DFT results

surface reaction CCHCHCHCCCH₂CO_ads → CH₂CCCHCHCHC_ads + CO_ads over Rh(211)
functional: harmonic transition-state theory on rev-vdW-DF2
remark: this method missed its lab check on barriers
log10 of the forward rate constant in s⁻¹ at 200 °C: 10.0
log10 of the forward rate constant in s⁻¹ at 300 °C: 10.6
log10 of the forward rate constant in s⁻¹ at 400 °C: 11.0
log10 kb (s⁻¹ per site, unit coverages) at 300 °C: 1.5